Computed values

Calculations on NiCu2In in P4/mmm, No. 123 with DFT (PBEsol) yield a density of states N(E) averaged over approximately E_F ± 0.2 eV of 0.475 states/eV per atom, a Fermi velocity averaged over the Fermi surface of 6.036 10⁵ m/s, an arithmetic mean of the Voigt and Reuss shear moduli of 50.66 GPa, an aggregate Young's modulus Y (VRH) of 136.4 GPa, an elastic tensor component C11 of 184.9 GPa and an elastic tensor component C12 of 143.3 GPa.